Simulation summary

bare Mo(110) surface, reaction Mo(NMe2)4 → C8H23MoN4* + H* (by C-H scission; Mo(NMe2)4 = tetrakis(dimethylamido)molybdenum), 1.12 nm² surface unit cell, gas-phase pressure of 10 Pa
functional: transition-state theory on rev-vdW-DF2//r2SCAN+rVV10
remark: this method missed its lab check on sticking probabilities; other bonds change too; the adsorbed molecule has a nearly broken bond; with estimated vibrations
log10(net TOF / s⁻¹) at 150 °C, without competing reactions: 4.2
log10(net TOF / s⁻¹) at 250 °C, without competing reactions: 4.1
log10(net TOF / s⁻¹) at 350 °C, without competing reactions: 4.1
log10(net TOF / s⁻¹) at 450 °C, without competing reactions: 4.1

4H-SiC (P63mc) with Al on 2.08% of the Si sites (1.0×10²¹ cm⁻³), periodic array of neutral dopants, site beside 4 C (hexagonal), at the undoped r2SCAN lattice, site symmetry 3m, no spin-orbit coupling
functional: LAK on r2SCAN geometries
remark: not checked against measurements; another form is close in energy, and other methods may prefer it
doped-to-undoped band velocity ratio at the Fermi surface, corrected for supercell band folding: 0.92
Bloch spectral weight of the unfolded band at the Fermi level EF: 90 %
Al character of the band at the Fermi surface: 1.9 %
projected weight of the undoped band on the atom to be replaced, at the Fermi surface: 0.6 %

amorphous In-Ga-Zn oxide (In:Ga:Zn = 3:1:2), O atom (bonded to 2 In and 1 Ga; 2.92 Å from the defect) at an O vacancy holding one H (charge -1; as H on metal; the missing O was bonded to 3 In and 1 Zn; nearest metals In at 1.7 Å, In at 2.1 Å, In at 2.5 Å, In at 2.7 Å and Zn at 3.7 Å)
functional: r2SCAN
remark: not checked against measurements; a learned potential made the glass; it may ionize in a larger cell; metals trap two of the electrons, and in HSE06 such forms are almost never as stable as charge +1; without the cell's charged background, about 0.2 eV higher per unit of positive charge; with the core hole its sign may differ
O 1s binding energy shift in the initial-state approximation, relative to the O mean in the pristine film: -0.46 eV
initial-state O 1s core-level shift (CLS) from the same atom's binding energy in the pristine structure: 0.10 eV

oxygen transfer to the surface (MoOCl4* → MoCl4* + O*) on tetragonal MoSi2(112) with Si termination and an initial O adatom density of 12.1 nm⁻², lateral cell area: 1.24 nm²
functional: r2SCAN+rVV10//rev-vdW-DF2
remark: the same calculation in rev-vdW-DF2 missed its lab check on clean surfaces' barriers; the layer has a lower arrangement that the search missed; the barrier may be too high, as the path starts above the reactants' lowest state; the surface itself rearranges; may include a further rebuilding of the surface; it binds differently on the clean surface; the clean surface's value is doubtful
ETS(covered) − ETS(clean), both relative to the gas phase: 3.29 eV

a-Si3N4 slab terminated by NH2 (4.3 nm⁻²) and NH (4.3 nm⁻²), reaction NH2* + Hacac → acac* + NH3 (Hacac = acetylacetone (enol)), slab cell with a surface area of 1.16 nm²
functional: ωB97M-V//r2SCAN+rVV10
remark: r2SCAN+rVV10 missed its lab check on barriers; a higher saddle may lie on the way; its edge-sharing tetrahedra may be unusually reactive; one patch of a glass that a learned potential made; the slab has a lower form
activation barrier relative to the adsorbed state: 0.86 eV
ETS relative to the separated reactants: 0.10 eV

ZrSi (Cmcm), Si on Zr's site paired with one Zr vacancy
functional: RPBE + transition-state theory with r2SCAN vibrations
remark: the same calculation in r2SCAN missed its lab check on diffusion in compounds; a lower path may exist
log10 Dd ∥ b (defect diffusivity in cm²/s, T = 300 °C): -28.5

α-Al2O3 (R-3c), interstitial H, in the lowest form on its migration path
functional: HSE06
remark: not checked against measurements
relaxation volume ΔV_rel of the +1 charge state, Fermi energy at the valence band edge: 3.1 Å3
defect relaxation volume in charge state +1 at EF = E_CBM: 11.3 Å3

α-As2Te3 (C2/m), Zn substitutional on As (Zn_As), Wyckoff position 4i, 6-fold coordinated by Te, average bond length 2.88 Å
functional: r2SCAN+rVV10 with HSE06 band edges
remark: a charge may not be stable; a further charge may be stable; this method missed its lab check
most positive thermodynamically stable charge state: 1 e
lowest charge state that is stable: -1 e

amorphous In-Ga-Zn-O (In:Ga:Zn = 1:3:2), O atom (bonded to 2 Ga and 2 Zn at 1.94 to 2.10 Å), quenched, defect-free, sample ID 3
functional: LAK on r2SCAN geometries
remark: such values missed their lab check; a learned potential made the glass
¹⁷O quadrupole coupling constant (C_Q): 2.98 MHz

gaseous triethoxyborane (B(OEt)3), O atom (bonded to B and C; one of 3 alike), in the isolated-molecule limit
functional: r2SCAN+rVV10
bonded O–B distance: 1.37 Å
bonded O–C distance: 1.43 Å

the intermediate in the aqueous oxidation of the Si-Si bond of Si(SiH3)2F-SiH3 (a cluster model of silicon) by H2O2, 3 further explicit waters, etchant at 1 mol/L, multistep oxidation; at this point: adduct
functional: ωB97M-V/SMD//B3LYP-D4
Wiberg bond index of the Si–Si bond to the leaving group: 0.93
IAO charge on the central Si atom: 0.59 e
IAO-derived partial atomic charge on the Si being displaced: 0.35 e
Wiberg bond order of the new Si–O bond: 0.40

AlN (P63mc), N primary knock-on atom (PKA), wurtzite, PKA bonded to 4 Al, 192-atom supercell at 0 K, launched away from a bonded neighbor about 3° off that bond axis, 68° from the direction to a bonded neighbor, 106° from the c axis, impact parameter 1.4 Å with the N atom 4.1 Å ahead, single trajectory at a PKA energy of 22.6 eV
functional: r2SCAN molecular dynamics
PKA kinetic energy at t = 26.63 fs: 5.11 eV
PKA kinetic energy at t = 38.9 fs: 3.34 eV
PKA kinetic energy at t = 58.54 fs: 1.02 eV
PKA kinetic energy at t = 89.65 fs: 0.15 eV
PKA kinetic energy at t = 129.98 fs: 0.20 eV
PKA kinetic energy at t = 195.15 fs: 0.08 eV